First-principles data

Mn2Ga3 (#164) (ferromagnetic (11-20) sheets with alternating magnetization) was studied in r2SCAN (remark: doubtful: it includes the strain energy of another functional's geometry), where its E − EFM (FM-initialized reference) equals 116.7 meV per Mn atom.

BaEu2Cu6Al3 (C2/m) was studied in PBEsol, where its average volume per atom equals 20.2 Å3/atom.

Within PBEsol, Li2UO4 (#65) (remark: without LO-TO splitting) is found to have a highest Γ-point phonon frequency of 706 cm^-1.

TiTaCo3Ni (R3m) was studied in PBEsol, where its DOS near EF (about ±0.2 eV) equals 1.416 states/eV per atom, its spin polarisation of the electronic states near the Fermi level equals -11.19 % and its largest atomic spin magnetic moment equals 0.197 Bohr magnetons.

Within PET-MAD-S 1.6 (machine-learned potential), PaRu2In (#225) (biaxially strained by +1.6% in the (001) plane) is found to have a lowest ω_opt(Γ) (< 0 if imaginary) of 94.90 cm^-1.

Within TM, NbWSe5 (#11) (remark: doubtful: it includes the strain energy of another functional's geometry) is found to have a formation energy of -0.62 eV/atom.

AgMnSnSe4 (Imma) was studied in PET-OMat-S (machine-learned potential), where its compression modulus equals 42 GPa.

Na2MnSiSe4 (#81) (biaxially strained by +1% in the (100) plane) was studied in TASK, where its largest atomic spin magnetic moment equals 4.479 Bohr magnetons.

Within HSE06, Sc2MnTeO8 (Cmmm) (spins alternating (010) planes) is found to have a net magnetization of 0.00 μ_B/atom.

Within WC, Ag2HgSbTe4 (#121) (remark: doubtful: it includes the strain energy of another functional's geometry) is found to have a formation energy of 0.02 eV/atom.

Within LDA, AgNaIn2Se4 (I-42m) (remark: doubtful: the gap is so narrow that the bands may be inverted) is found to have an effective mass of electrons of 0.07 mₑ.

C6H2Cl2O4 (#14) (at p = 6 GPa) was studied in rVV10, where its lowest ω_opt(Γ) (< 0 if imaginary) equals 89.42 cm^-1.